First-principles data

compound; symmetry; case; method; result
Sc₃InO₆; Ibca; wavelength: 193, thickness: 1200, diameter: 40, bias: 3, gap: HSE06, bands: semilocal; HSE06, with r2SCAN's spin-orbit correction; theoretical band gap in the photodiode 4.99 eV
ZnGa₂Ge₂O₈; Cmce; -; r2SCAN; "density 5.82 g/cm³; energy above competing phases 71 meV/atom; cohesive energy 4.75 eV/atom"